Computed values

compound, system, functional, remark, result
bare TiN(100) surface, "one impact of a neutral 35 eV Ar atom, θ = 0°, impact point 0.1 Å from the topmost atom, N, trajectory 0.10 Å from top-level N and 0.10 Å from Ti lying 2.2 Å beneath the top, T = 0 K, depth measured downward from the host's top atom, negative above it", r²SCAN molecular dynamics, "one trajectory, not a mean", depth of the projectile (at 37.2 fs) -0.35 Å; depth of the projectile (at 63.5 fs) -0.72 Å; depth of the projectile (at 100.1 fs) -1.92 Å; depth of the projectile (at 113.6 fs) -2.57 Å; depth of the projectile (at 124.9 fs) -3.22 Å; depth of the projectile (at 146.8 fs) -4.49 Å
clean Nb(110) single-crystal surface, "ordered monolayer of the amine C8H19N (R-NH2 → RNH2*, R = octyl), molecular coverage 3.72 nm⁻², 2 per periodic cell", rev-vdW-DF2, not checked against measurements, "reaction energy per molecule (from the uncoated surface and the gas, negative if favourable) -1.55 eV; reaction energy per area (from the uncoated surface and the gas, negative if favourable) -5.8 eV/nm²; work function of the uncoated surface 4.68 eV"